- monoclinic HfO2 [P21/c], fluorine-on-oxygen substitution next to an interstitial fluorine atom, charge +1, spin 1/2, on the O site with 3 Hf at a mean 2.08 Å, about C1 symmetry, nucleus: Hf with 7 O at 2.06 to 2.20 Å, 2.16 Å from the atom with the most spin: HSE06 (remark: a lower, rearranged state exists; the isotropic part lacks core polarization) principal ¹⁷⁷Hf hyperfine value (smallest in size) -17.8 MHz, principal ¹⁷⁷Hf hyperfine value (middle in size) -18.9 MHz, principal ¹⁷⁷Hf hyperfine value (largest in size) -20.7 MHz